Simulation summary

- YMg9Pd3 (C2/m): r2SCAN formation energy from the elements -0.38 eV per atom